crystal & theory & remark & thermodynamic threshold (T = 0 K) [eV] \\
\hline
O-atom loss on electron ionization of gaseous BiOF (products: BiF⁺ + O + 2 e⁻) & r2SCAN-D4//ωB97X-D3(BJ) & not checked against measurements & 12.15 \\
TiCl + I⁺ + 2e⁻ channel in the electron ionization of gas-phase TiClI & ωB97M-V//ωB97X-D3(BJ) & not checked against measurements; includes a large, rough spin-orbit shift & 13.84 \\
gas-phase dissociative electron attachment e⁻ + AlCpCl2 → AlCpCl⁻ (rearranged) + Cl & CCSD(T)//ωB97X-D3(BJ) & not checked against measurements & 2.97 \\
electron-attachment-induced cleavage of vapor-phase W(O)H into neutral WH and the atomic oxygen anion & ωB97M-V//ωB97X-D3(BJ) & not checked against measurements & 5.63 \\